Calculated properties

Compound	Space group	System	Method	Remark	Result
bixbyite In2O3	Ia-3	F on O's site next to Zn on In's site, charge +1, spin 1/2, on the In site with 6 O at a mean 2.19 Å, about C1 symmetry, nucleus: In with 6 O at 2.12 to 2.39 Å, 4.78 Å from the atom with the most spin	HSE06	the isotropic part lacks core polarization	A_iso(¹¹⁵In) -165 MHz; ¹¹⁵In dipolar hyperfine coupling T (A∥ = A_iso + 2T) 1.95 MHz
amorphous In-Zn oxide (In:Zn = 1:3)	-	In atom (bonded to 6 O; 2.66 Å from the defect) at an O vacancy holding one H (charge -1; as H on metal; the missing O was bonded to 1 In and 3 Zn; nearest metals Zn at 1.3 Å, In at 2.0 Å, Zn at 2.1 Å, Zn at 2.3 Å and Zn at 3.1 Å)	r2SCAN	such values missed their lab check, which had only other elements; a learned potential made the glass; it may ionize in a larger cell; metals trap two of the electrons, and in HSE06 such forms are almost never as stable as charge +1	quadrupole coupling constant C_Q of ¹¹⁵In -248 MHz; ηQ 0.84
planar-constrained layered-hexagonal Al0.75Sc0.25N:P (P on 4.17% of anion sites)	-	zero external stress, random alloy modelled by one Al36Sc12P2N46 SQS	LDA	not checked against measurements	lattice parameter a 3.400 Å; c-axis lattice constant 4.280 Å
ferroelectric orthorhombic hafnia	-	Al–H defect pair (Al_Hf–H_i), defect charge +1, electron spin 1/2, point symmetry ~C1	DD-PBE0 on HSE06 geometries	a lower, rearranged state exists; the electron may be partly the host's own	total spin-up minus spin-down population of the Al atoms 0.00 electrons; total spin-up minus spin-down population of the H atoms 0.00 electrons; total spin-up minus spin-down population of the Hf atoms -0.03 electrons; total spin-up minus spin-down population of the O atoms 1.03 electrons
layered hexagonal GaN co-doped with 12.5 cat% Li and 25 cat% Ti, held flat	-	zero external stress, random alloy modelled by one Ga30Ti12Li6N48 SQS	r2SCAN	not checked against measurements	lattice parameter a 3.371 Å; c-axis lattice constant 4.505 Å
acid–base equilibrium [Zr(C3H3O4)(OH)(H2O)4]²⁺ ⇌ H⁺ + [Zr(C3H2O4)(OH)(H2O)4]⁺ in aqueous medium	-	ligand, in any protonation state: malonate	ωB97M-V/SMD//B3LYP-D4 with 12 explicit outer waters plus a DLPNO-CCSD(T) correction found without them	the same calculation in ωB97M-V/SMD missed its lab check; the method's mean absolute error on like measurements is 1.9 log units	negative base-10 logarithm of the acid dissociation constant at 25 °C -1.5
a-InZnO (In:Zn = 1:2)	-	Zn atom (bonded to 4 O; 3.34 Å from the defect) at interstitial H (charge -1; as H on metal; nearest metals In at 1.8 Å, Zn at 1.9 Å, Zn at 2.1 Å, In at 2.9 Å and In at 2.9 Å)	r2SCAN	not checked against measurements; a learned potential made the glass; usually not the lowest form at this charge; without the cell's charged background, about 0.2 eV higher per unit of positive charge; with the core hole its sign may differ	initial-state Zn 1s core-level binding energy shift relative to the Zn average in the defect-free film -0.02 eV; initial-state chemical shift of the Zn 1s XPS binding energy from the same atom's defect-free value -0.04 eV
clean β-Si3N4(0001) slab	-	reacted SiMe3(NHSiMe3) (split into C5H16NSi2 (on N and Si) and CH3 (on Si)), at a coverage of 0.67/nm²	r2SCAN on r2SCAN+rVV10 geometries	the surface is metastable, as it has a lower form; other products may be lower	adsorption-induced vacuum level shift ΔE_vac (relative to the surface without adsorbate) -1.14 eV
an extra Ta atom in amorphous SiO2	-	charge +1, mean over cells	r2SCAN	a learned potential made the glass	q_Bader(Ta) at the starting point of migration 2.20 e; total spin moment at the initial state (IS) of the hop 0.5 μ_B; distance between Ta and the closest neighboring atom in the initial configuration for migration 1.87 Å; deformation energy of the glass, initial site of the hop 11.95 eV
4H-silicon carbide	-	S on the Si site, 4H polytype, charge 0, Cs symmetry, local vibrational mode: the 4th highest of 4 found about its light atoms, mostly of atoms other than the defect's S, in a phonon gap	r2SCAN	-	kinetic energy fraction of the mode localised on the largest contributor of the 3 C neighbours at 1.81 Å from the defect S 0.27; 2nd largest fractional contribution to the mode kinetic energy among the 3 C neighbours 1.81 Å away from the S of the defect 0.19; mode KE fraction on one nearby C 0.16; 3rd highest kinetic energy distribution (KED) fraction among the 3 carbon atoms 1.81 Å from the defect's sulfur 0.10
AlN (aluminum nitride)	-	Fe on the Al site, charge 0, spin 5/2, about C3v symmetry, nucleus: Fe with 4 N at 1.95 to 1.97 Å, part of the defect and with the most spin	DD-PBE0 on HSE06 geometries	transition-metal guests' couplings missed their lab check; the orbital term is left out, and may be large	isotropic hyperfine constant a of iron-57 -15.2 MHz; ⁵⁷Fe dipolar hyperfine parameter A_dip (A∥ = A_iso + 2A_dip) 0.04 MHz
trimethylchlorosilane adsorbed on clean GaP(110)	-	non-dissociative adsorption, θ = 0.80 nm⁻²	r2SCAN+rVV10	-	adsorbate net charge from Bader analysis 0.03 e; VL shift upon adsorption -0.95 eV
alpha-cristobalite SiO2 (101) surface carrying 4.9 × 10¹⁴ single silanols/cm²	-	band of the Al-O stretch of OH bonded to Al (one mode per cell) at the reacting site after the step Al-O-H* + HfCl4 → Al-O-HfCl3* + HCl (earlier: AlMe3 monomer binds at O-H and loses Me as CH4, then H2O replaces the grafted group's Me with OH, releasing CH4 (twice)), supercell cross-section 1.6 nm²	r2SCAN+rVV10	not checked against measurements; the product may have lower forms; less sure, as it couples to atoms that were held	IR intensity per cell with the field normal to the surface 33 km/mol
NiAl (nickel monoaluminide)	Pm-3m, no. 221	pair of substitutional Mn on the Al site and off-centre substitutional C on the Ni site, CsCl prototype, 108 sites in the supercell, d = 3.78 Å, site distance 4.75 Å, common host neighbours: 1, 1 Ni + 4 Al around C	r2SCAN	-	minimum C-Ni distance 1.95 Å; C off-site displacement 1.13 Å
HfZrO4 (HZO)	Pc, no. 7	W on the Hf site, polar orthorhombic phase, Hf and Zr in alternate (001) planes, charge -2, spin 1, about C1 symmetry, nucleus: Zr with 7 O at 2.04 to 2.27 Å, 3.42 Å from the atom with the most spin	PBEsol on HSE06 geometries	not checked against measurements; this charge is never the stable one	e²qQ/h (⁹¹Zr) 18.6 MHz
a-GaZnO (Ga:Zn = 2:1)	-	O atom (bonded to 1 Ga and 2 Zn; 3.83 Å from the defect) at an O vacancy with one H 3.4 Å away (charge +1; as H on metal; the missing O was bonded to 2 Ga and 1 Zn; the metals nearest to the vacant site are Ga at 1.7 Å, Ga at 2.0 Å, Zn at 2.1 Å, Ga at 3.3 Å and Zn at 3.4 Å)	r2SCAN	not checked against measurements; a learned potential made the glass; without the cell's charged background, about 0.2 eV higher per unit of positive charge; with the core hole its sign may differ	initial-state O 1s core-level binding energy shift relative to the O average in the defect-free film -0.10 eV; initial-state chemical shift of the O 1s XPS binding energy from the same atom's defect-free value 0.42 eV
amorphous In-Ga oxide (In:Ga = 3:1)	-	O atom (bonded to 3 In at 2.12 to 2.21 Å), defect-free, quenched sample 8	HSE06 on r2SCAN geometries	such values missed their lab check; a learned potential made the glass; the sign means little, as η is near 1	¹⁷O quadrupole coupling constant (C_Q) 2.09 MHz
reactant complex (RC) of the protolysis Hf(NH2)F3(g) + NH3(g) → Hf(NH2)2F2(g) + HF(g)	-	multiplicity: singlet	PW6B95-D3(BJ)//ωB97X-D3(BJ)	not checked against measurements	298 K enthalpy referenced to the isolated reactants -84.4 kJ/mol
Hf-O bond breaking by F⁻(aq) in HfO2 modeled as a HfF3-OHf(OH)3 cluster	-	3 additional explicit water molecules, 1 M etchant, pathway in which the metal first binds the incoming group	LC-ωPBE-D3(BJ)/SMD//B3LYP-D4	this method missed its lab check; the change with temperature is unreliable; the metal has fewer neighbors than in many solids, so may react far more easily than its film; the metal may hold too few waters; ωB97M-V's barriers on metals are below measured ones; forms with a further bridge, which can be much lower, were left out	common logarithm of the transition-state theory (TST) rate per bond per second in 1 molar etchant at 80 °C 2.1
amorphous In-Ga-Zn oxide (In:Ga:Zn = 1:4:1)	-	O atom (bonded to 3 Ga; 2.78 Å from the defect) at an O vacancy holding one H (charge +1; as H on metal; the missing O was bonded to 1 In and 2 Ga; nearest metals Ga at 2.1 Å, In at 2.5 Å, Ga at 2.6 Å, Ga at 3.2 Å and Ga at 3.4 Å)	r2SCAN	such values missed their lab check; a learned potential made the glass	¹⁷O quadrupole coupling constant (C_Q) 4.12 MHz; ηQ 0.39
gaseous SeCl(OtBu)	-	name: (tert-butoxo)chloroselenium	PBE0-D3(BJ)//ωB97X-D3(BJ)	not checked against measurements	vertical IP 8.53 eV; adiabatic electron affinity (AEA) 1.69 eV; vertical detachment energy (VDE) of the anion 3.28 eV
tungstenite (tungsten disulphide)	P6_3/mmc, no. 194	N–N defect pair (N_S–N_S), 2H polytype, at the measured lattice, charge 0, Cs symmetry, local vibrational mode: the 7th highest of 8, mostly of atoms other than the defect's N and N, in a phonon gap	r2SCAN	its lab check passed, but had no case like this	harmonic vibrational wavenumber 206 cm⁻¹
Al3As4In	P-43m, no. 215	Ca on the In site, ordered phase of the alloy	HSE06	not converged with the cell's size; not checked against measurements	ZPL position for electron capture by a center of charge 0 1.89 eV; reorganization energy for electron capture by the q = 0 defect 0.27 eV; mean phonon energy ħω for electron capture at q = 0 26 meV; lower limit on the Huang–Rhys factor for electron capture by a center of charge 0 10.0; classical electron capture barrier for charge state 0 2.49 eV; peak photon energy emitted if electron capture by the 0 charge state is radiative 1.62 eV
Zn diffusion along the Σ13 (320)[001] symmetric tilt grain boundary in fcc Cu	-	-	RPBE	the same calculation in r2SCAN missed its lab check	migration energy of the substitutional zinc–copper vacancy complex along [001] 0.52 eV; migration energy of the substitutional zinc–copper vacancy complex along [2-30] 1.05 eV; Zn interstitial/interstitialcy migration energy, [001] direction 0.81 eV